Relaxed structures from a DFT study of these cases:
- an O vacancy with added NH near the interface of amorphous SiO2 on amorphous InGaZnO4
- an O vacancy near the interface of amorphous SiO2 on amorphous InGaZnO4

They can include metastable forms and reference structures, such as a clean host or a free molecule. Learned potentials proposed many of the starting structures, and made any amorphous part.

A periodic cell (Ga20HIn20NO149Si35Zn20, charge +3, net moment 1 μB), relaxed in r2SCAN:
246
Lattice="11 0 0 0 11 0 0 0 26.3236" pbc="T T T"
O 6.878 4.58 0.006
Si 9.333 10.137 0.088
O 7.632 10.021 0.166
O 4.647 10.306 0.31
O 6.706 1.934 0.388
O 9.779 0.582 0.54
Zn 8.84 2.18 0.578
O 4.636 3.8 0.594
Zn 0.466 5.794 0.586
O 1.561 7.475 0.557
Ga 6.286 0.197 0.737
O 2.078 2.543 0.741
O 1.957 10.417 0.82
In 5.452 5.845 0.962
O 9.572 6.01 1.065
O 10.022 9.049 1.12
O 6.738 7.487 1.171
Zn 3.024 3.929 1.914
Ga 0.883 8.809 1.862
In 8.718 7.603 1.975
In 1.795 1.044 2.174
O 9.164 3.161 2.221
O 1.079 4.783 2.256
Zn 4.527 9.51 2.487
O 6.088 10.922 2.527
O 4.329 5.475 2.704
O 2.579 8.529 2.843
Ga 10.734 3.663 2.955
O 10.866 7.574 3.143
O 6.089 2.948 3.239
O 0.663 10.374 3.172
O 3.441 0.005 3.26
Zn 7.905 2.458 3.436
O 3.22 2.631 3.381
O 0.62 2.162 3.628
Zn 3.615 7.08 3.661
Ga 5.563 4.596 3.821
O 8.17 8.608 3.762
In 4.979 1.31 3.895
Zn 0.777 6.012 3.871
Zn 7.335 10.338 3.939
O 7.05 5.7 3.955
O 5.088 8.349 4.043
Ga 2.208 9.913 4.156
O 8.554 0.849 4.304
O 10.313 4.61 4.569
In 10.633 0.595 4.747
Zn 6.743 7.488 4.714
O 2.403 6.204 4.929
In 9.947 8.234 4.918
Ga 2.403 2.291 5.001
O 6.021 0.023 5.314
O 1.821 0.584 5.441
In 8.372 5.027 5.447
O 4.823 4.739 5.511
O 2.732 9.03 5.681
O 4.217 2.065 5.815
O 7.276 3.228 5.774
Zn 4.907 9.342 5.809
O 10.857 9.801 5.869
O 8.603 7.038 6.051
Ga 3.127 4.982 6.223
O 0.207 6.97 6.199
O 1.818 3.586 6.258
Zn 10.817 3.691 6.322
In 7.849 1.239 6.396
O 10.075 1.89 6.36
Ga 1.932 7.545 6.469
O 6.108 7.926 6.689
Ga 5.609 3.525 6.751
O 8.312 10.261 6.925
Ga 4.508 0.953 7.277
In 1.98 10.468 7.253
O 9.358 4.772 7.423
O 3.153 6.426 7.404
O 4.275 10.168 7.544
Ga 10.02 6.611 7.604
Ga 7.515 8.734 7.578
O 6.05 1.808 7.749
Zn 10.057 9.802 7.708
O 3.927 3.908 7.855
O 6.433 4.866 7.917
Zn 5.285 6.603 7.91
O 1.598 8.582 8.152
O 2.873 1.229 8.257
Zn 10.365 1.651 8.306
Ga 2.373 3.004 8.395
O 9.134 8.07 8.443
O 0.34 0.004 8.502
O 8.432 2.107 8.534
Ga 7.968 3.984 8.648
O 0.553 3.203 8.787
O 0.365 6.117 8.903
O 6.905 9.407 9.226
In 2.353 6.986 9.379
O 4.459 7.628 9.398
Ga 6.837 1.435 9.588
In 4.855 9.636 9.624
Zn 4.871 4.04 9.658
Ga 10.888 4.606 9.817
Zn 0.934 9.663 10.009
O 6.638 3.285 10.097
O 5.244 0.636 10.155
O 3.102 3.022 10.231
O 9.024 4.519 10.178
O 3.732 5.538 10.498
In 8.35 8.761 10.549
In 3.084 1.022 10.63
O 6.679 6.596 10.58
O 10.061 9.933 10.582
O 2.929 9.988 10.595
O 8.121 0.954 11.076
O 1.443 7.982 11.068
Ga 4.963 6.792 11.158
Ga 8.058 5.719 11.307
O 0.746 4.914 11.422
Ga 10.177 0.527 11.492
O 1.051 0.814 11.47
Zn 2.659 4.33 11.55
O 9.188 7.112 11.64
In 7.936 2.85 11.924
O 4.74 8.451 11.989
O 10.082 2.384 12.211
In 0.235 6.872 12.326
O 5.647 2.604 12.44
O 7.475 9.248 12.475
In 2.742 8.937 12.61
O 7.591 4.698 12.744
O 3.456 1.061 12.836
Zn 7.809 0.123 13.023
O 4.603 5.786 13.097
Si 4.965 1.388 13.347
Zn 0.557 4.114 13.291
O 9.828 10.824 13.253
O 5.846 0.045 13.407
O 2.209 6.993 13.424
Ga 5.761 9.085 13.427
In 1.466 1.154 13.549
O 2.486 4.34 13.508
Zn 8.497 7.881 13.501
N 10.682 2.431 13.576
O 10.328 5.517 13.694
O 10.385 8.24 13.709
O 1.28 10.067 13.83
O 8.025 1.947 13.942
In 5.886 4.29 13.922
Si 3.173 5.794 13.93
Si 10.691 9.747 14.131
O 6.722 7.771 14.43
O 4.086 9.209 14.451
O 4.987 2.452 14.597
Si 9.335 2.397 14.776
Si 9.757 5.382 15.199
O 9.133 3.894 15.358
O 8.652 6.544 15.448
H 2.885 2.569 15.491
O 3.435 5.808 15.521
O 2.239 1.846 15.599
O 6.318 5.297 15.577
Si 7.022 6.715 15.662
O 10.201 9.909 15.662
O 9.786 1.445 15.993
Si 4.072 9.662 16.028
O 0.028 5.541 16.16
O 5.32 10.671 16.215
O 2.711 10.459 16.444
O 7.825 10.817 16.564
Si 9.427 10.973 16.606
O 4.311 3.75 16.896
Si 2.459 0.942 17.034
Si 3.588 5.198 17.022
O 6.683 7.396 17.077
O 4.267 8.451 17.057
Si 6.422 0.238 17.256
O 6.225 1.852 17.336
O 2.103 4.959 17.627
Si 0.563 5.472 17.674
O 1.139 1.085 17.901
O 3.705 1.488 17.881
Si 4.895 2.605 17.887
Si 5.289 7.516 17.904
O 4.496 6.108 17.998
O 9.938 10.763 18.11
O 0.504 6.967 18.28
O 10.612 4.479 18.515
O 6.271 10.63 18.746
Si 10.938 0.727 18.94
O 10.074 2.037 19.295
O 5.221 3.203 19.339
O 5.721 8.131 19.334
O 2.517 8.022 19.647
Si 1.033 7.369 19.748
Si 10.349 3.538 19.805
Si 5.744 9.658 19.932
O 0.522 0.024 20.251
O 4.194 9.939 20.319
O 3.094 4.207 20.45
O 0.054 8.444 20.45
O 1.124 6.027 20.636
O 0.673 3.469 20.722
Si 4.665 3.945 20.661
O 9.103 4.083 20.695
O 5.336 5.404 20.888
Si 3.243 8.768 20.902
Si 1.708 4.616 21.148
Si 0.567 9.761 21.26
O 6.575 9.833 21.297
O 4.027 7.644 21.771
O 2.082 9.481 21.771
O 4.92 3.039 21.97
Si 5.027 6.422 22.112
Si 8.792 3.987 22.282
O 7.49 3.078 22.545
O 6.458 7.032 22.512
O 10.671 10.04 22.55
O 1.888 4.741 22.74
Si 6.623 10.416 22.832
O 5.961 0.888 22.904
O 8.893 8.118 22.851
Si 6.046 2.486 22.99
O 10.126 3.441 23.013
O 8.545 5.458 22.975
O 8.199 10.656 23.142
Si 7.883 6.925 23.225
O 4.375 5.539 23.338
Si 9.378 9.59 23.371
Si 2.929 5.047 23.924
O 5.955 9.452 23.934
O 5.719 2.963 24.512
Si 10.552 3.453 24.577
O 0.708 2.346 24.815
O 2.96 3.671 24.803
O 2.409 6.321 24.793
O 7.652 6.959 24.848
O 9.737 9.576 24.946
O 2.842 9.079 25.131
O 2.969 0.912 25.206
O 10.903 4.936 25.19
O 9.113 3.201 25.332
Si 2.207 2.365 25.44
In 8.722 5.3 25.68
In 6.257 8.441 25.654
Si 2.776 7.566 25.76
Si 3.092 10.462 25.967
Si 5.926 3.258 26.083
O 4.338 7.319 26.259

A periodic cell (Ga20HIn20NO149Si35Zn20), relaxed in r2SCAN:
246
Lattice="11 0 0 0 11 0 0 0 26.3236" pbc="T T T"
Si 9.327 10.085 0.1
O 4.755 10.291 0.074
O 7.633 9.97 0.159
O 6.721 1.891 0.387
O 9.762 0.557 0.451
O 1.555 7.469 0.524
Zn 8.837 2.154 0.629
O 4.643 3.753 0.572
Zn 0.458 5.777 0.601
Ga 6.292 0.156 0.732
O 2.165 2.5 0.738
O 2.102 10.429 0.815
In 5.417 5.8 0.946
O 9.555 6.025 1.006
O 6.66 7.47 1.156
O 10.015 9.034 1.157
In 8.655 7.577 1.921
Ga 0.928 8.722 1.912
Zn 3.009 3.877 1.985
In 1.905 1 2.212
O 9.055 3.228 2.206
O 1.071 4.726 2.203
O 6.079 10.782 2.493
O 4.314 5.399 2.685
Zn 4.635 9.378 2.7
O 2.714 8.454 2.834
Ga 10.699 3.607 2.887
O 10.959 7.483 3.1
O 0.751 10.254 3.142
O 6.022 2.836 3.164
O 3.526 10.925 3.326
O 0.47 2.016 3.356
O 3.164 2.536 3.449
Zn 7.881 2.491 3.519
Zn 3.671 6.99 3.745
O 8.185 8.559 3.681
Ga 5.577 4.504 3.787
O 7.039 5.62 3.898
Zn 0.807 5.909 3.903
Zn 7.421 10.293 3.883
In 5.052 1.202 4.009
O 5.15 8.21 4.235
Ga 2.26 9.838 4.162
O 8.579 0.819 4.255
O 10.374 4.538 4.513
In 10.665 0.594 4.683
In 9.966 8.161 4.83
O 2.426 6.133 4.932
Zn 6.84 7.4 4.851
Ga 2.588 2.212 5.179
O 6.16 10.88 5.283
O 1.794 0.559 5.406
In 8.408 4.958 5.404
O 4.795 4.585 5.451
O 7.319 3.147 5.572
O 2.699 8.991 5.705
O 10.675 9.807 5.77
O 4.293 1.896 5.931
O 8.569 6.977 5.86
Zn 5.038 9.298 5.959
O 0.196 6.963 6.145
O 10.128 1.879 6.304
O 1.9 3.555 6.287
Zn 10.9 3.672 6.335
Ga 3.185 4.985 6.282
In 7.949 1.239 6.381
Ga 1.902 7.521 6.513
Ga 5.666 3.506 6.741
O 6.213 7.926 6.919
O 9.467 4.761 7.293
In 2.074 10.48 7.254
O 3.018 6.379 7.444
O 8.254 10.439 7.356
O 6.194 1.843 7.645
O 6.64 4.903 7.645
Ga 10.069 6.579 7.599
O 4.281 10.154 7.572
Ga 4.582 0.968 7.666
Zn 10.113 9.799 7.658
Ga 7.563 8.798 7.809
O 4.046 3.915 7.901
O 1.577 8.602 8.166
O 2.831 1.27 8.275
Zn 10.418 1.66 8.304
O 9.245 8.094 8.307
O 0.4 0.019 8.402
Ga 2.43 3.058 8.445
Zn 5.691 6.601 8.353
O 8.533 2.185 8.494
Ga 8.006 4.017 8.597
O 0.591 3.243 8.733
O 0.385 6.085 8.865
In 2.299 6.946 9.406
Ga 6.898 1.468 9.51
O 4.365 7.624 9.46
O 6.876 9.115 9.513
O 5.136 0.688 9.71
In 4.813 9.588 9.73
Zn 4.877 4.114 9.841
Ga 10.796 4.578 9.774
O 6.673 3.319 9.935
O 8.958 4.94 9.915
Zn 0.959 9.654 9.946
O 3.157 3.075 10.247
O 6.303 6.146 10.381
O 3.526 5.573 10.58
O 10.224 10.282 10.582
O 2.89 10.076 10.677
In 3.143 1.107 10.789
In 8.414 9.385 10.846
O 7.799 0.748 11.002
O 1.379 8.023 11.079
Ga 7.931 5.876 11.191
O 9.839 2.672 11.302
Ga 4.805 6.758 11.303
O 0.612 4.955 11.38
Ga 10.401 0.906 11.489
O 1.197 1.302 11.621
Zn 2.483 4.277 11.598
O 8.974 7.327 11.627
In 7.814 2.831 11.836
O 4.773 8.536 12.002
O 5.712 2.576 12.323
In 0.183 6.889 12.351
O 7.542 4.767 12.606
In 2.702 8.979 12.656
O 7.535 9.412 12.739
Zn 10.851 3.781 12.756
O 3.545 1.155 12.931
O 9.889 0.029 13.125
O 4.61 5.866 13.09
Zn 7.84 0.296 13.221
O 2.2 7.005 13.415
O 5.87 0.153 13.519
Si 5.054 1.571 13.457
O 2.516 4.319 13.479
Ga 5.746 9.228 13.494
O 10.208 5.541 13.611
Zn 8.497 7.893 13.57
O 10.406 8.419 13.626
In 1.626 1.456 13.736
O 1.324 10.248 13.757
O 8.24 2.085 13.892
In 5.882 4.241 13.889
Si 3.142 5.752 13.892
Si 10.733 9.946 14.01
N 0.025 2.637 14.244
O 6.605 7.835 14.455
O 4.036 9.284 14.475
O 5.064 2.509 14.748
Si 9.487 2.523 14.897
Si 9.699 5.437 15.137
O 9.013 4.013 15.42
O 8.604 6.654 15.366
O 6.299 5.325 15.526
O 3.436 5.789 15.495
O 10.236 10.135 15.549
Si 6.954 6.752 15.623
O 2.189 1.976 15.877
H 1.493 2.657 15.928
Si 4.048 9.722 16.045
O 10.945 5.669 16.134
O 9.536 1.589 16.237
O 5.337 10.665 16.251
O 2.73 10.564 16.498
Si 9.415 0.034 16.612
O 7.837 10.685 16.608
O 4.375 3.789 17.026
Si 3.569 5.174 16.985
O 6.623 7.382 17.078
O 4.21 8.497 17.069
Si 2.503 1.012 17.185
Si 6.456 0.216 17.262
O 6.311 1.828 17.37
O 2.051 4.903 17.54
Si 0.536 5.484 17.607
Si 4.984 2.599 17.906
Si 5.222 7.525 17.88
O 3.801 1.479 18.008
O 4.378 6.155 17.998
O 10.006 10.74 18.089
O 1.239 1.1 18.156
O 0.554 6.962 18.277
O 10.592 4.495 18.487
O 6.299 10.619 18.764
Si 10.917 0.713 18.998
O 10.036 2.031 19.316
O 5.672 8.121 19.327
O 5.365 3.158 19.381
O 2.558 8.078 19.635
Si 1.111 7.349 19.729
Si 10.333 3.546 19.772
Si 5.773 9.64 19.924
O 3.115 4.023 20.407
O 4.248 9.964 20.387
O 0.371 10.99 20.356
O 0.107 8.368 20.489
Si 4.699 3.876 20.65
O 1.285 5.997 20.584
O 0.658 3.471 20.688
O 9.117 4.104 20.707
O 5.256 5.383 20.869
Si 3.275 8.792 20.912
Si 1.765 4.55 21.094
Si 0.566 9.704 21.3
O 6.655 9.788 21.264
O 4.023 7.642 21.784
O 2.106 9.506 21.768
O 4.959 3.017 21.993
Si 5.009 6.402 22.099
Si 8.816 3.955 22.292
O 6.472 6.963 22.445
O 7.531 3.018 22.537
O 10.725 9.902 22.638
O 1.939 4.689 22.688
Si 6.677 10.361 22.799
O 6.011 0.835 22.883
O 8.885 8.046 22.854
Si 6.085 2.434 22.992
O 10.151 3.412 23.022
O 8.533 5.404 23.026
O 8.251 10.602 23.137
Si 7.851 6.878 23.239
O 4.384 5.539 23.349
Si 9.389 9.499 23.407
Si 2.926 5.042 23.905
O 6.01 9.356 23.851
O 5.755 2.905 24.51
Si 10.567 3.425 24.595
O 2.365 6.336 24.72
O 0.737 2.336 24.833
O 2.965 3.682 24.798
O 7.585 6.924 24.847
O 9.721 9.456 24.978
O 2.994 0.911 25.133
O 2.838 9.072 25.086
O 10.908 4.917 25.182
O 9.133 3.16 25.347
Si 2.246 2.354 25.444
In 8.709 5.261 25.653
Si 2.755 7.56 25.716
In 6.179 8.45 25.654
Si 3.155 10.463 25.906
Si 5.942 3.213 26.088
O 4.309 7.265 26.196
O 6.878 4.547 26.317

A periodic cell (Ga20HIn20NO149Si35Zn20, charge +3, net moment 1 μB), relaxed in r2SCAN:
246
Lattice="11 0 0 0 11 0 0 0 26.3236" pbc="T T T"
O 6.879 4.571 0.008
Si 9.338 10.126 0.082
O 7.636 10.013 0.162
O 4.644 10.3 0.311
O 6.709 1.926 0.396
O 9.786 0.57 0.54
Zn 8.846 2.166 0.566
O 4.638 3.792 0.599
Zn 0.467 5.788 0.57
O 1.564 7.467 0.558
Ga 6.286 0.186 0.731
O 2.072 2.531 0.737
O 1.956 10.403 0.82
In 5.454 5.839 0.957
O 9.574 6.003 1.058
O 10.024 9.039 1.116
O 6.739 7.483 1.169
Zn 3.026 3.92 1.903
Ga 0.886 8.803 1.855
In 8.719 7.595 1.969
In 1.794 1.034 2.168
O 9.174 3.154 2.207
O 1.085 4.777 2.245
Zn 4.525 9.506 2.488
O 6.084 10.917 2.522
O 4.33 5.475 2.7
O 2.581 8.523 2.847
Ga 10.741 3.659 2.945
O 10.872 7.568 3.141
O 6.092 2.944 3.237
O 0.662 10.367 3.173
O 3.437 0 3.264
Zn 7.905 2.447 3.403
O 3.217 2.627 3.373
O 0.623 2.158 3.628
Zn 3.624 7.077 3.661
Ga 5.567 4.596 3.81
O 8.175 8.605 3.758
In 4.975 1.308 3.89
O 7.051 5.703 3.945
Zn 0.788 6.007 3.852
Zn 7.333 10.331 3.927
O 5.09 8.351 4.056
Ga 2.206 9.906 4.157
O 8.555 0.846 4.288
O 10.322 4.607 4.558
In 10.63 0.59 4.74
Zn 6.751 7.49 4.722
O 2.402 6.202 4.929
In 9.951 8.224 4.913
Ga 2.392 2.284 4.991
O 6.028 0.027 5.306
O 1.807 0.58 5.443
In 8.38 5.022 5.427
O 4.824 4.737 5.499
O 2.722 9.031 5.69
O 4.195 2.056 5.802
O 7.278 3.236 5.773
Zn 4.909 9.352 5.816
O 10.847 9.798 5.874
O 8.608 7.024 6.037
Ga 3.131 4.977 6.215
O 0.207 6.974 6.211
O 1.814 3.582 6.262
Zn 10.811 3.687 6.314
In 7.839 1.24 6.368
O 10.073 1.884 6.357
Ga 1.934 7.538 6.465
Ga 5.616 3.541 6.746
O 6.114 7.94 6.698
O 8.294 10.271 6.93
Ga 4.48 0.963 7.274
In 1.958 10.469 7.256
O 9.357 4.764 7.413
O 3.163 6.425 7.399
O 4.266 10.177 7.55
Ga 10.012 6.604 7.604
Ga 7.496 8.76 7.606
O 6.029 1.822 7.719
Zn 10.034 9.804 7.694
O 3.926 3.907 7.838
O 6.431 4.882 7.917
Zn 5.294 6.612 7.91
O 1.609 8.575 8.168
O 2.843 1.233 8.253
Zn 10.359 1.649 8.303
Ga 2.357 3.015 8.365
O 9.118 8.066 8.444
O 8.418 2.083 8.518
O 0.31 10.986 8.532
Ga 7.975 3.987 8.646
O 0.541 3.201 8.794
O 0.374 6.112 8.902
O 6.907 9.441 9.254
In 2.383 6.948 9.372
O 4.471 7.647 9.399
Ga 6.823 1.446 9.519
Zn 4.882 4.025 9.643
In 4.836 9.661 9.65
Ga 10.896 4.611 9.834
Zn 0.924 9.527 9.946
O 5.259 0.655 10.138
O 6.663 3.286 10.054
O 3.094 3.041 10.202
O 9.033 4.536 10.165
O 3.795 5.536 10.49
In 3.014 1.055 10.635
O 6.73 6.674 10.615
In 8.325 8.712 10.572
O 2.855 10.032 10.601
O 10.114 9.807 10.66
O 8.298 0.979 11.136
O 1.495 7.921 11.073
Ga 4.992 6.823 11.165
Ga 8.072 5.702 11.325
O 0.756 4.912 11.446
Ga 10.182 0.439 11.475
Zn 2.674 4.354 11.524
O 0.947 1.046 11.587
O 9.199 7.092 11.682
In 7.791 2.829 11.952
O 4.746 8.509 11.958
O 10.026 2.667 12.415
In 0.233 6.878 12.35
O 5.684 2.633 12.491
O 7.493 9.286 12.5
In 2.742 8.947 12.618
O 7.561 4.705 12.748
O 3.461 1.094 12.764
Zn 7.822 0.143 13.088
O 4.605 5.85 13.094
Si 4.949 1.442 13.335
O 9.856 10.927 13.294
O 5.844 0.096 13.402
Zn 0.655 4.148 13.374
Ga 5.751 9.137 13.428
O 2.545 4.36 13.483
O 2.188 7.013 13.465
Zn 8.483 7.892 13.527
In 1.528 1.203 13.665
N 10.521 2.55 13.656
O 10.346 5.478 13.73
O 10.373 8.287 13.699
O 1.279 10.088 13.776
In 5.806 4.258 13.907
Si 3.186 5.832 13.941
O 7.926 1.97 14.034
Si 10.705 9.787 14.132
O 6.678 7.79 14.414
O 4.076 9.227 14.433
O 4.754 2.352 14.715
Si 9.187 2.453 14.905
H 3.866 2.345 15.151
Si 9.729 5.412 15.227
O 8.626 6.591 15.398
O 2.191 1.833 15.514
O 9.042 3.957 15.451
O 6.318 5.282 15.524
O 3.446 5.805 15.528
Si 6.981 6.718 15.628
O 10.226 9.962 15.662
Si 4.052 9.667 16.026
O 9.721 1.478 16.054
O 10.994 5.565 16.186
O 5.332 10.635 16.212
O 2.695 10.448 16.426
O 7.822 10.789 16.583
Si 9.42 10.975 16.64
Si 2.4 0.985 16.903
O 4.37 3.788 16.928
Si 3.584 5.189 17.035
O 4.247 8.437 17.034
O 6.654 7.365 17.059
Si 6.41 0.221 17.263
O 6.215 1.833 17.342
O 2.092 4.948 17.619
Si 0.557 5.462 17.691
O 3.663 1.497 17.784
O 1.124 1.089 17.869
Si 4.867 2.579 17.881
Si 5.265 7.514 17.895
O 4.46 6.121 18.021
O 9.939 10.749 18.134
O 0.497 6.956 18.299
O 10.608 4.462 18.523
O 6.258 10.627 18.758
Si 10.966 0.72 18.933
O 10.083 2.016 19.312
O 5.715 8.13 19.321
O 5.179 3.128 19.362
O 2.511 8.013 19.658
Si 10.348 3.52 19.813
Si 1.026 7.365 19.763
Si 5.738 9.649 19.937
O 0.562 0.017 20.243
O 4.193 9.924 20.344
O 3.086 4.218 20.459
O 0.047 8.445 20.457
O 0.667 3.466 20.737
Si 4.649 3.913 20.666
O 9.094 4.066 20.694
O 1.109 6.027 20.659
O 5.346 5.364 20.892
Si 3.24 8.751 20.914
Si 1.699 4.616 21.159
Si 0.573 9.761 21.26
O 6.578 9.817 21.299
O 4.027 7.613 21.767
O 2.078 9.456 21.792
O 4.892 3.022 21.99
Si 5.032 6.395 22.105
Si 8.78 3.973 22.278
O 7.473 3.073 22.544
O 6.461 7.015 22.502
O 10.663 10.05 22.539
O 1.883 4.73 22.753
O 8.896 8.108 22.849
Si 6.617 10.403 22.832
O 5.956 0.875 22.909
Si 6.033 2.473 22.993
O 10.114 3.422 23.009
O 8.547 5.446 22.977
Si 7.884 6.915 23.217
O 8.191 10.643 23.154
O 4.38 5.524 23.342
Si 9.379 9.584 23.366
Si 2.934 5.033 23.926
O 5.944 9.439 23.932
O 5.717 2.946 24.52
Si 10.549 3.443 24.568
O 0.705 2.337 24.81
O 2.963 3.658 24.808
O 2.415 6.305 24.802
O 7.65 6.95 24.842
O 9.745 9.567 24.941
O 2.841 9.068 25.129
O 2.962 0.899 25.205
O 10.9 4.928 25.18
O 9.111 3.193 25.328
Si 2.204 2.353 25.436
In 6.26 8.43 25.648
In 8.722 5.292 25.671
Si 2.78 7.555 25.76
Si 3.09 10.451 25.965
Si 5.928 3.248 26.087
O 4.34 7.314 26.262

A periodic cell (Ga20HIn20NO149Si35Zn20, charge +4, net moment 2 μB), relaxed in r2SCAN:
246
Lattice="11 0 0 0 11 0 0 0 26.3236" pbc="T T T"
O 6.868 4.569 0.013
Si 9.324 10.127 0.082
O 7.622 10.018 0.167
O 4.597 10.308 0.338
O 6.691 1.927 0.392
Zn 8.834 2.154 0.52
Zn 0.458 5.791 0.54
O 9.783 0.565 0.551
O 4.62 3.795 0.586
O 1.55 7.467 0.551
Ga 6.26 0.186 0.713
O 2.028 2.54 0.711
O 1.906 10.399 0.803
In 5.439 5.841 0.941
O 9.572 5.991 1.066
O 10.004 9.034 1.115
O 6.741 7.472 1.166
Ga 0.851 8.816 1.829
Zn 2.996 3.928 1.861
In 8.714 7.584 1.978
In 1.728 1.045 2.134
O 9.156 3.151 2.165
O 1.058 4.79 2.238
Zn 4.462 9.536 2.429
O 6.05 10.946 2.511
O 4.301 5.493 2.682
O 2.514 8.537 2.841
Ga 10.698 3.687 2.922
O 3.382 0.016 3.235
O 6.066 2.971 3.246
O 10.816 7.584 3.155
O 0.61 10.394 3.163
Zn 7.872 2.448 3.334
O 3.169 2.642 3.329
O 0.582 2.188 3.633
Zn 3.57 7.089 3.619
In 4.919 1.335 3.837
Ga 5.528 4.621 3.8
Zn 0.753 6.025 3.824
O 8.136 8.611 3.77
Zn 7.284 10.34 3.904
O 7.015 5.727 3.95
O 5.024 8.388 4.006
Ga 2.159 9.927 4.139
O 8.511 0.859 4.263
O 10.259 4.627 4.544
In 10.586 0.601 4.723
Zn 6.669 7.519 4.651
Ga 2.314 2.309 4.935
O 2.361 6.219 4.913
In 9.912 8.237 4.933
O 5.965 0.066 5.294
O 1.765 0.598 5.429
In 8.333 5.061 5.437
O 4.775 4.772 5.487
O 4.126 2.098 5.741
O 2.672 9.055 5.678
O 7.242 3.269 5.806
Zn 4.862 9.357 5.779
O 10.815 9.82 5.886
O 8.582 7.058 6.111
O 1.747 3.588 6.239
Ga 3.068 4.976 6.195
O 0.181 6.985 6.224
In 7.784 1.24 6.317
Zn 10.752 3.679 6.269
O 10.013 1.88 6.364
Ga 1.911 7.548 6.442
O 6.071 7.939 6.64
Ga 5.555 3.562 6.712
O 8.237 10.264 6.903
Ga 4.398 0.94 7.145
In 1.874 10.477 7.237
O 9.319 4.771 7.424
O 3.134 6.434 7.377
O 4.241 10.169 7.522
O 5.916 1.836 7.645
Ga 10.005 6.611 7.622
Ga 7.493 8.703 7.553
Zn 9.973 9.843 7.688
O 3.849 3.917 7.814
Zn 5.242 6.627 7.843
O 6.356 4.882 7.933
O 2.814 1.213 8.225
O 1.601 8.578 8.174
Zn 10.29 1.654 8.311
Ga 2.314 2.985 8.359
O 8.321 2.067 8.514
O 9.131 8.088 8.465
Ga 7.941 4.005 8.62
O 0.249 10.99 8.565
O 0.508 3.169 8.836
O 0.352 6.098 8.929
O 6.892 9.364 9.219
Ga 6.649 1.522 9.358
In 2.377 6.925 9.356
O 4.466 7.622 9.387
Zn 4.834 4.103 9.585
In 4.83 9.642 9.587
Ga 10.885 4.594 9.862
Zn 0.945 9.482 9.919
O 6.598 3.296 10.027
O 5.274 0.622 10.156
O 3.086 3.022 10.194
O 9.012 4.477 10.179
O 3.756 5.536 10.513
In 8.348 8.713 10.539
In 3.065 1.045 10.649
O 6.737 6.623 10.619
O 2.864 10.029 10.601
O 10.194 9.725 10.759
Ga 5.003 6.809 11.144
O 1.536 7.892 11.079
O 8.548 1.009 11.291
Ga 8.088 5.686 11.337
Zn 2.624 4.323 11.516
O 0.728 4.89 11.495
Ga 10.308 0.346 11.568
O 1.01 1.093 11.726
O 9.211 7.08 11.678
In 7.765 2.801 11.843
O 4.789 8.492 11.952
In 0.236 6.874 12.33
O 5.737 2.599 12.495
O 7.547 9.299 12.471
O 10.209 2.755 12.582
In 2.793 8.889 12.607
O 7.637 4.628 12.741
O 3.562 1.021 12.786
Zn 7.929 0.138 13.116
O 4.675 5.824 13.089
Si 5.036 1.407 13.359
Ga 5.808 9.131 13.413
O 9.959 10.913 13.401
O 5.952 0.082 13.451
O 2.629 4.318 13.501
O 2.229 6.953 13.457
Zn 8.521 7.909 13.501
Zn 0.778 4.33 13.637
In 1.684 1.077 13.742
O 10.405 8.25 13.742
N 10.592 2.637 13.759
O 10.312 5.479 13.765
O 1.349 9.994 13.817
In 5.884 4.241 13.911
Si 3.269 5.812 13.942
O 7.997 1.996 14.044
Si 10.773 9.733 14.21
O 6.751 7.778 14.39
O 4.137 9.21 14.429
O 4.841 2.342 14.725
Si 9.148 2.461 15.036
H 3.976 2.369 15.189
Si 9.741 5.433 15.287
O 2.194 1.874 15.542
O 9.056 3.97 15.54
O 6.378 5.288 15.518
O 3.505 5.792 15.529
O 8.668 6.612 15.506
Si 7.016 6.735 15.644
O 10.305 9.927 15.74
Si 4.088 9.659 16.021
O 9.742 1.456 16.109
O 0.076 5.526 16.163
O 5.376 10.612 16.23
O 2.736 10.483 16.364
O 7.863 10.759 16.608
Si 9.46 10.932 16.695
Si 2.43 0.991 16.921
O 4.427 3.776 16.922
Si 3.634 5.175 17.04
O 6.635 7.411 17.042
O 4.221 8.442 17.053
Si 6.448 0.199 17.287
O 6.257 1.816 17.35
O 2.14 4.922 17.613
Si 0.613 5.454 17.692
O 3.699 1.499 17.786
O 1.155 1.056 17.882
Si 4.914 2.573 17.893
Si 5.26 7.529 17.906
O 4.493 6.115 18.026
O 9.966 10.731 18.191
O 0.547 6.958 18.269
O 10.636 4.468 18.505
O 6.285 10.623 18.782
Si 10.998 0.721 18.966
O 10.114 2.026 19.295
O 5.72 8.133 19.329
O 5.209 3.133 19.369
Si 1.05 7.381 19.744
O 2.535 8.028 19.651
Si 10.364 3.531 19.803
Si 5.752 9.646 19.961
O 0.595 0.042 20.283
O 3.101 4.231 20.441
O 0.067 8.465 20.427
O 4.208 9.929 20.363
O 1.122 6.038 20.634
O 0.681 3.481 20.726
Si 4.66 3.918 20.669
O 9.097 4.07 20.664
O 5.365 5.363 20.905
Si 3.253 8.751 20.923
Si 1.715 4.631 21.145
Si 0.589 9.761 21.27
O 6.593 9.804 21.32
O 4.029 7.605 21.769
O 2.088 9.442 21.805
O 4.878 3.018 21.99
Si 5.039 6.394 22.115
Si 8.773 3.98 22.248
O 7.462 3.083 22.515
O 6.457 7.032 22.518
O 10.671 10.04 22.545
O 1.893 4.75 22.737
O 8.896 8.114 22.846
Si 6.625 10.409 22.846
O 5.961 0.879 22.902
O 8.545 5.453 22.941
Si 6.032 2.477 22.983
O 10.105 3.426 22.978
Si 7.891 6.915 23.208
O 8.198 10.651 23.165
O 4.387 5.524 23.353
Si 9.382 9.585 23.368
Si 2.936 5.031 23.921
O 5.942 9.463 23.958
O 5.718 2.952 24.51
Si 10.532 3.443 24.538
O 0.684 2.333 24.777
O 2.952 3.647 24.789
O 2.414 6.291 24.813
O 7.665 6.939 24.837
O 9.739 9.565 24.946
O 2.822 9.065 25.122
O 2.936 0.895 25.197
O 10.882 4.923 25.164
O 9.091 3.19 25.294
Si 2.178 2.35 25.41
In 6.279 8.413 25.64
In 8.714 5.283 25.678
Si 2.77 7.554 25.757
Si 3.054 10.448 25.957
Si 5.914 3.25 26.078
O 4.333 7.329 26.265
